First-principles data

Within r2SCAN+rVV10, polar orthorhombic (Pca21) ZrO2 with Al on 6.25% of the cation sites and compensating vacancies on 1.56% of the O sites ((111) film at +2% biaxial strain, one quasi-random Zr30Al2O63 cell, uniform polarization reversal through the tetragonal structure) (remark: not checked against measurements; the polar phase is strongly distorted; the tetragonal structure is distorted; the reversed state isn't stable) is found to have a barrier toward the tetragonal phase of 20.1 meV per formula unit.
Within HSE06 on r2SCAN+rVV10 geometries, Al,Ga-codoped polar orthorhombic (Pca2_1) ZrO2 with Al on 6.25% and Ga on 6.25% of the cation sites and compensating vacancies on 3.12% of the O sites (stress-free, one quasi-random Zr28Al2Ga2O62 cell, uniform polarization reversal through the tetragonal structure) (remark: not checked against measurements; the polar phase is strongly distorted; the tetragonal structure is distorted; the reversed state isn't stable) is found to have a barrier toward the tetragonal phase of 5.9 meV per formula unit.
Si-doped o-ZrO2 (Pca2₁) at 6.25% of the cation sites, with the dopants layered in successive adjacent cation planes perpendicular to b (stress-free, Zr30Si2O64 cell, uniform polarization reversal through the tetragonal structure) was studied in HSE06 on r2SCAN+rVV10 geometries (remark: not checked against measurements; the reversed state isn't stable), where its barrier toward the tetragonal phase equals 5.3 meV per formula unit.
Within r2SCAN+rVV10, polar orthorhombic (Pca21) Hf0.5Zr0.5O2 with Mg on 3.12% of the cation sites and compensating vacancies on 1.56% of the O sites ((111) film at +3% biaxial strain, one quasi-random Zr16Hf15MgO63 cell, uniform polarization reversal through the tetragonal structure) (remark: not checked against measurements; the tetragonal structure is distorted; the reversed state isn't stable) is found to have a barrier toward the tetragonal phase of 22.1 meV per formula unit.
polar orthorhombic (Pca21) ZrO2 with Gd on 12.5% of the cation sites, Ge on 6.25% of the cation sites and compensating vacancies on 3.12% of the O sites (stress-free, one quasi-random Zr26Gd4Ge2O62 cell, uniform polarization reversal through the tetragonal structure) was studied in r2SCAN+rVV10 (remark: not checked against measurements; the polar phase is strongly distorted; the tetragonal structure is distorted; the reversed state isn't stable), where its barrier toward the tetragonal phase equals 9.6 meV per formula unit.
polar orthorhombic (Pca21) HfO2 with Sc on 18.8% of the cation sites and compensating vacancies on 4.69% of the O sites (stress-free, one quasi-random Hf26Sc6O61 cell, uniform polarization reversal through the tetragonal structure) was studied in HSE06 on r2SCAN+rVV10 geometries (remark: not checked against measurements; the polar phase is strongly distorted; a more distorted form of the stress-free polar phase is lower; the tetragonal structure is distorted; the reversed state isn't stable), where its barrier toward the tetragonal phase equals 13.3 meV per formula unit.
polar orthorhombic (space group No. 29) ZrO2 with Si on 6.25% of cation sites and uncompensated V_O on 3.12% of the O sublattice (stress-free, one quasi-random Zr30Si2O62 cell, uniform polarization reversal through the tetragonal structure) was studied in HSE06 on r2SCAN+rVV10 geometries (remark: not checked against measurements; the reversed state isn't stable), where its barrier toward the tetragonal phase equals 12.2 meV per formula unit.
Within HSE06 on r2SCAN+rVV10 geometries, orthorhombic ZrO2 (Pca21, No. 29) with 12.5% of its cations replaced by Y, one (001) cation plane being filled before the adjacent one is started, and 3.12% of its O sites left vacant to balance the charge (stress-free, Zr28Y4O62 cell, uniform polarization reversal through the tetragonal structure) (remark: not checked against measurements; the polar phase is strongly distorted; the reversed state isn't stable) is found to have a barrier toward the tetragonal phase of 3.6 meV per formula unit.